Calculated properties

When one impact of a neutral 25 eV Kr atom on Cl/Si(100)-(2×1) (two Cl per dimer, one on each atom) (normal incidence, aimed 0.1 Å from the highest Si atom, on a line passing 0.75 Å from an Cl 1.9 Å above the top and 0.10 Å from an Si at the top, slab at 0 K, at the moment of greatest force on the projectile) is calculated with r²SCAN molecular dynamics (remark: one trajectory, not a mean), the force experienced by the projectile is 20.7 eV/Å, the distance r from the incident particle to the nearest Cl atom is 1.92 Å, the projectile depth d below the host's uppermost atom (d < 0 above it) is -3.37 Å and the projectile kinetic energy is 13.45 eV.